Ga4AlAs5 (Cm), neutral As vacancy (site 5 of 5), 30-atom cell by PBE => theoretical largest eigenvalue gap in the neighborhood of the Fermi level 0.453 eV, theoretical energy gap between occupied and unoccupied states 0.000 eV [experiment: Al0.2Ga0.8As (alloy, F-43m): band gap 1.76 eV (film, low temperature, -400 mV bias, photocurrent onset)]
zinc-blende ZnTe by HSE06@PBE => theoretical largest eigenvalue gap in the neighborhood of the Fermi level 2.168 eV, theoretical energy gap between occupied and unoccupied states 2.168 eV [experiment: band gap 2.26 eV (298 K)]